Formula, Space group, Case, Theory, Remark, Result
rhombohedral Sr2Pt3Sn intermetallic, R-3m, "neutral H interstitial (H_i), 24-site supercell", r2SCAN meta-GGA, -, density of states N(E) averaged over approximately EF ± 0.4 eV 0.405 states/eV per atom
hexagonal hafnium gallium antimonide (Hf5GaSb3), P6_3/mcm, "substitutional Bi impurity at the Sb site (BiSb), 1 in every 12 substituted", HSE06 hybrid DFT, -, density of states N(E) averaged over approximately EF ± 0.4 eV 0.328 states/eV per atom
VCr2Mn, F-43m, "neutral Mn vacancy, 32-atom cell", MS-B86bl, doubtful, density of states N(E) averaged over approximately EF ± 0.4 eV 0.488 states/eV per atom; DOS spin polarization near EF 20.14 %; total spin magnetic moment of the cell 3.386 μ_B; maximum site-projected spin moment 2.886 μ_B
hexagonal CrIr2 intermetallic, P-62m, "neutral antisite Ir on the Cr sublattice (IrCr) (site 2 of 2), 27-site supercell", optPBE-vdW, -, density of states N(E) averaged over approximately EF ± 0.4 eV 0.957 states/eV per atom
triclinic Ta3WMo8 intermetallic, P1, "neutral Mo vacancy (VMo) (site 7 of 8), 24-site supercell", HSE06 hybrid DFT, -, density of states N(E) averaged over approximately EF ± 0.4 eV 0.500 states/eV per atom
orthorhombic hafnium nickel silicide (Hf3Ni4Si4), Immm, "substitutional Zr impurity at the Hf site (ZrHf) (6-fold site), 1 in every 9 substituted", r²SCAN+rVV10, -, density of states N(E) averaged over approximately EF ± 0.4 eV 0.342 states/eV per atom
rhombohedral Be3Nb intermetallic, R-3m, -, LAK, -, density of states N(E) averaged over approximately EF ± 0.4 eV 0.257 states/eV per atom
hexagonal Y6PtIn2 intermetallic, P-62m, "substitutional Ge impurity at the In site (GeIn), 1 in every 6 substituted", mBEEF, -, density of states N(E) averaged over approximately EF ± 0.4 eV 1.230 states/eV per atom
Y6Ge2BiTe3, C2/m, "neutral Bi-on-Te antisite (site 1 of 2), 36-atom cell", optB88-vdW, -, density of states N(E) averaged over approximately EF ± 0.4 eV 0.210 states/eV per atom
tetragonal calcium silver fluoride (CaAg5F8), I-4, "substitutional Cu impurity at the Ag site (CuAg) (4-fold site), 1 in every 10 substituted", r2SCAN meta-GGA, -, density of states N(E) averaged over approximately EF ± 0.4 eV 0.239 states/eV per atom; DOS spin polarization near EF 0.47 %; total spin magnetic moment of the cell 0.999 μ_B; maximum site-projected spin moment 0.719 μ_B
Sr6LiMgIn4, C2/m, -, HSE03, -, density of states N(E) averaged over approximately EF ± 0.4 eV 0.638 states/eV per atom; ΔE_mix vs. Cmmm Sr3MgIn2 and Cmmm Sr3LiIn2 -0.773 meV per atom
hexagonal AuCu5 intermetallic, P-62m, "neutral Cu vacancy (VCu) (next to 3 Au and 9 Cu), 36-site supercell", N12, -, density of states N(E) averaged over approximately EF ± 0.4 eV 0.285 states/eV per atom